According to r²SCAN, monoclinic CaIr4La8 in C2/m has a mean Bader basin volume (Ca) of 51.7 Å³, a mean Bader basin volume (La) of 32.2 Å³ and a mean Bader basin volume (Ir) of 37.2 Å³.
At the r²SCAN level, rhombohedral Au2In7Sr3 in R-3m shows a resistivity times mean free path along worst axis of 22.0 ×10⁻¹⁶ Ω m².
At the r²SCAN level, tetragonal Rh4Ti5Zn in P4/mmm shows a field gradient Vzz (Zn) of 1.19 ×10²¹ V/m², a field gradient's asymmetry (Zn) of 0.00, a quadrupole coupling size (Zn) of 3.51 MHz and a highest NQR line (Zn) of 1.05 MHz.
At the r2SCAN + SOC level, rhombohedral MgO6SnTl2 in R3 shows a valence spin splitting of 22 meV, a valence spin splitting coefficient α of 0.11 eV Å, a conduction spin splitting of 0.00 meV and a conduction spin splitting coefficient α of 0.05 eV Å.
According to r²SCAN, Ca2IrPtGe4 in Amm2 has a plasma frequency of 4.65 eV, a rms Fermi velocity of 6.87 ×10⁵ m/s, a resistivity times mean free path of 16.1 ×10⁻¹⁶ Ω m², a lowest plasma frequency of 4.07 eV, a highest plasma frequency of 5.08 eV and a resistivity times mean free path along best axis of 14.0 ×10⁻¹⁶ Ω m².
At the r2SCAN+U+rVV10 level, rhombohedral Ag2Cl6Mn in R-3 shows an effective density of valence states at 300 K of 2.3e+20 per cm³, a distance to the next valence band of its spin of 0.00 eV and a distance to the valence top of the other spin of 0.01 eV.
At the r²SCAN level, orthorhombic CrHfV in Imma shows an interband ε2 (0.5 eV) of 69, an interband ε2 (0.75 eV) of 37, an interband ε2 (1 eV) of 33, an interband ε2 (1.25 eV) of 39, an interband ε2 (1.5 eV) of 39 and an interband ε2 (2 eV) of 31.
At the r²SCAN level, monoclinic C2N4OY2 in C2/c shows a mean Bader charge (Y) of 2.23 e, a mean Bader charge (C) of 1.72 e, a mean Bader charge (O) of -1.42 e and a mean Bader charge (N) of -1.62 e.
At the r²SCAN level, monoclinic Ga2Pd8Sc in C2/m shows a unscreened plasma energy of free electrons of 4.11 eV, a least unscreened plasma energy over polarisations of 3.61 eV, a plasmonic quality −ε1/ε2 at 633 nm of 0.25, a sunlight absorbed by an opaque piece of 38 %, a daylight through a 10 nm film of 25 % and a width of hyperbolic range of 0.00 eV.
At the r²SCAN level, monoclinic AgIn6Sn2 in C2/m shows an electrons per atom (filled shells, Sn 5s) of 1.5, a band centre from the Fermi level (filled shells, Sn 5s) of -6.77 eV, an electrons per atom (filled shells, Sn 5p) of 2.4 and a band centre from the Fermi level (filled shells, Sn 5p) of -3.07 eV.
According to r2SCAN+rVV10, orthorhombic O4PbSiTl2 in Pmn21 has a hole density of states mass of 1.4 m_e, an effective density of valence states at 300 K of 4.1e+19 per cm³ and a distance to the next valence band of 0.69 eV.
According to r²SCAN, orthorhombic GaSY2 in Cmcm has a states at the Fermi level per eV per atom of its element (Y 4d) of 0.57, a states at the Fermi level per eV per atom of its element (Ga 4s) of 0.012, a states at the Fermi level per eV per atom of its element (Ga 4p) of 0.26 and a states at the Fermi level per eV per atom of its element (S 3p) of 0.044.
At the r2SCAN+U level, rhombohedral O24P6Ta3W in R3 shows a volume of 14 Å³ per atom.
According to r2SCAN shifted to the HSE06 gap, orthorhombic Bi3I2O4Rb in Amm2 has a refractive index at long wavelengths of 2.31, an electronic permittivity of 5.33, a refractive index at 589 nm of 2.45, a birefringence at long wavelengths of 0.165, a birefringence at 589 nm of 0.213 and a Abbe number of 11.
At the r²SCAN level, TiRh3In2 in P4/mmm shows a bulk modulus of 178 GPa.
At the r²SCAN level, monoclinic CeMgNa2S4 in P2/m shows a volume of 22 Å³ per atom.
According to r²SCAN, cubic ErTl in Pm-3m has a colour CIELAB (L*) of 84, a colour CIELAB (a*) of -1, a colour CIELAB (b*) of -2 and a colour CIELAB (C*) of 2.
At the r2SCAN+rVV10 level, the Mössbauer hyperfine parameters of 121Sb in tetragonal Ga4GeSb2Te in I-42m shows an isomer shift against InSb (Sb) of 0.80 mm/s, a quadrupole coupling (Sb) of -0.59 mm/s, a field gradient Vzz (Sb) of 1.35 ×10²¹ V/m² and a field gradient's asymmetry (Sb) of 0.00.
According to r²SCAN, orthorhombic Ba2BiO9ScTi2 in Cmmm has a distance to the next valence band of 0.00 eV.
At the r2SCAN+rVV10 level, monoclinic Te8Ti5 in C2/m shows a states at the Fermi level of 0.37 per eV per atom.
According to HSE06, monoclinic AgCrS4Zr in Cm has a calculated band gap of 1.5 eV.
At the HSE06 level, cubic As7Ga8Sb in F-43m shows a calculated band gap with spin-orbit coupling of 0.77 eV.
According to r2SCAN+U, tetragonal AlCoCuO4 in P4122 has a field gradient Vzz (Cu) of 0.90 ×10²¹ V/m², a field gradient's asymmetry (Cu) of 0.01, a quadrupole coupling size (Cu) of 4.78 MHz, a highest NQR line (Cu) of 2.39 MHz, a field gradient Vzz (Co) of -1.70 ×10²¹ V/m² and a field gradient's asymmetry (Co) of 0.59.
At the r²SCAN level, tetragonal MoSi2V5 in P-4m2 shows a bulk modulus of 218 GPa.